Computed values

r2SCAN, against HSE06's band edges gives a nickel dopant on a titanium site (NiTi) in O₈Sr₂Ti₃ (C2/m) a defect's donor level, below the conduction-band bottom of 3.62 eV, a defect's acceptor level, above the valence-band top of 2.46 eV and a defect's deepest level, from the nearer band edge of 2.04 eV. a hydrogen-like model (on r2SCAN+rVV10's band mass) gives beryllium at an interstitial site (Beᵢ) in hexagonal GeSb₄Te₇ (remark: a hydrogen-like estimate) a defect's donor level, below the conduction-band bottom of 0.00 eV and a defect's deepest level, from the nearer band edge of 0.00 eV. a hydrogen-like model (on r2SCAN's band mass) predicts that interstitial Na in PdGe64 (R-3m) (remark: a hydrogen-like estimate) has a defect's donor level, below the conduction-band bottom of 0.00 eV and a defect's deepest level, from the nearer band edge of 0.00 eV. r2SCAN+rVV10, against HSE06's band edges predicts that a zirconium dopant on a vanadium site (Zr_V) in O₅V₂ (C2/m) has a defect's donor level, below the conduction-band bottom of 1.60 eV, a defect's acceptor level, above the valence-band top of 1.54 eV and a defect's deepest level, from the nearer band edge of 1.54 eV. r2SCAN+rVV10, against HSE06's band edges predicts that aluminum at an interstitial site (Alᵢ) in SSeSi (P2₁/c) has a defect's donor level, below the conduction-band bottom of 1.66 eV, a defect's acceptor level, above the valence-band top of 2.04 eV and a defect's deepest level, from the nearer band edge of 1.66 eV. r2SCAN, against HSE06's band edges gives an antimony dopant on a sulfur site (SbS) in rock salt MgS a defect's donor level, below the conduction-band bottom of 2.40 eV, a peak of the defect's emission of 1.33 eV and a defect's classical barrier to capture of 0.76 eV. r2SCAN, against HSE06's band edges gives fluorine at an interstitial site (Fᵢ) in Ba₃La₄O₉ (R3) a defect's donor level, below the conduction-band bottom of 3.23 eV, a defect's deepest level, from the nearer band edge of 1.15 eV and a defect's acceptor level, above the valence-band top of 1.15 eV. r2SCAN, against HSE06's band edges gives an iron dopant on an aluminum site (FeAl) in Al₁₄O₃₃Sr₁₂ (I4̄) a defect's donor level, below the conduction-band bottom of 2.01 eV, a defect's acceptor level, above the valence-band top of 2.74 eV, a defect's deepest level, from the nearer band edge of 0.83 eV and a defect's classical barrier to capture of 0.01 eV.